First-principles data

With PBEsol, we obtain for wurtzite AlN with Zn on 4.17% of the cation sites and Hf on 4.17% of the cation sites (stress-free, one quasi-random Al44Zn2Hf2N48 cell, lowest unconstrained path found for polarization reversal in 48 formula units) (remark: not checked against measurements) a switching barrier of 82.8 meV per formula unit.
Calculations on the W(Mo) defect in α-MoSi2 with PBEsol (remark: not checked against measurements) yield a lowest principal value of the elastic dipole (positive if it expands the crystal) of 0.1 eV, a middle principal value of the elastic dipole (positive if it expands the crystal) of 0.5 eV and a highest principal value of the elastic dipole (positive if it expands the crystal) of 0.5 eV.
Calculations on Pt3Ga [I4/mcm] (r2SCAN structure) with r2SCAN+SOC + Boltzmann transport with a constant mean free path (remark: the same calculation in r2SCAN missed its lab check; the lattice has imaginary phonons at 295 K in one or more functionals; the mean Hall coefficient's sign depends on the scattering that is assumed) yield an ordinary weak-field Hall coefficient at 295 K (negative if electron-like) (field along a) of -1.24 ×10⁻¹⁰ m³/C, an ordinary weak-field Hall coefficient at 295 K (negative if electron-like) (field along c) of 0.996 ×10⁻¹⁰ m³/C and an ordinary weak-field Hall coefficient at 295 K (negative if electron-like) (averaged over directions) of -0.494 ×10⁻¹⁰ m³/C.
With rev-vdW-DF2, we obtain for CH2CHCH on Co/Si-terminated CoSi2(110) a shortest bond from adsorbate C to surface Si of 1.87 Å, a shortest bond from adsorbate C to surface Co of 2.08 Å, a longest C-H bond length within the adsorbate of 1.11 Å and a longest C-C bond length within the adsorbate of 1.51 Å.
With r2SCAN, we obtain for an O atom (bonded to 2 In and 2 Zn; 3.44 Å from the defect) at interstitial H (charge -1; as a hydroxyl; nearest metals In at 2.6 Å, Zn at 2.7 Å, In at 2.7 Å, In at 2.7 Å and In at 2.8 Å) in amorphous In-Ga-Zn-O (In:Ga:Zn = 2:1:2) (remark: not checked against measurements; a learned potential made the glass; it may ionize in a larger cell; metals trap two of the electrons, and in HSE06 such forms are almost never as stable as charge +1; includes a lasting rearrangement of the glass; without the cell's charged background, about 0.2 eV higher per unit of positive charge; with the core hole its sign may differ) an initial-state O 1s binding-energy shift (relative to its element's mean in the defect-free film) of 0.51 eV and an initial-state O 1s binding-energy shift (relative to the same atom without the defect) of 0.23 eV.
Calculations on the gas-phase dissociative ionization e⁻ + GaH2Cl → GaHCl + H⁺ + 2 e⁻ with ωB97M-V//ωB97X-D3(BJ) (remark: not checked against measurements) yield a thermochemical threshold energy at 0 K of 16.76 eV.
Calculations on an O atom (in C9H21O3Ti; bonded to C and Ti) of the adsorbed product of the step O-H* + Ti(OiPr)4 → O-Ti(OiPr)3* + iPrOH on hydroxylated m-HfO2(-111) with terminal and bridging OH coverages of 2.3 and 2.3 nm⁻² (at a coverage of 0.76/nm²) with r2SCAN ΔSCF on r2SCAN+rVV10 geometries (remark: not checked against measurements; the product may have lower forms) yield a core-level O 1s binding-energy shift (relative to O bonded to C and Ti in gaseous Ti(OiPr)4) of -0.24 eV, an initial-state part of the O 1s shift (relative to O bonded to C and Ti in gaseous Ti(OiPr)4) of 0.78 eV and a final-state (screening) part of the O 1s shift (relative to O bonded to C and Ti in gaseous Ti(OiPr)4) of -1.02 eV.
With r2SCAN+SOC + a Boltzmann size-effect model, we obtain for SrAg2Ge2 [I4/mmm] (averaged over orientations, single crystal with fully diffuse surfaces) (remark: not checked against measurements; its bulk resistivity comes from a calculation that missed its lab check) a thin-film resistivity at 295 K (5 nm thick) of 29.0 μΩ cm, a thin-film resistivity at 295 K (10 nm thick) of 21.5 μΩ cm, a thin-film resistivity at 295 K (20 nm thick) of 17.4 μΩ cm and a thin-film resistivity at 295 K (50 nm thick) of 14.9 μΩ cm.